Q: What does HSE12s give for ScZrV2P2 (space group I4mm)?
A: The calculated Eg is 0.00 eV.

Q: What does DFT-r2SCAN give for In2Ga2NSb3 (space group P3m1) (strained +2.4% in shear between [11-20] and [0001])?
A: The average distance from each atom to its closest neighbor is 2.473 angstrom, the distance from indium to the closest atom in its first coordination shell is 2.144 angstrom and the d_max from In to its first coordination shell is 2.482 angstrom.

Q: What does DFT-PBEsol give for ordered LuCl1.5I1.5 (space group P-6)?
A: The elastic constant C11 is 3.96 GPa, the elastic constant C12 is 6.63 GPa, the elastic constant C13 is 11.71 GPa, the elastic constant C33 is 92.19 GPa and the elastic constant C44 is 12.46 GPa.

Task: estimate the DFT-HSE06 result for BaSrGaGe (space group Amm2).
Answer: cell volume per atom 32.8 Å^3/atom